First-principles data

[RPBE on rescaled r2SCAN geometries] Cu (Fm-3m), C-Cl pair (interstitial C and Cl on Cu's site), 108-site supercell, 2.74 Å apart, sharing no host neighbours, C beside 5 Cu (remark: not checked against measurements): E_b (positive if bound) = -0.296 eV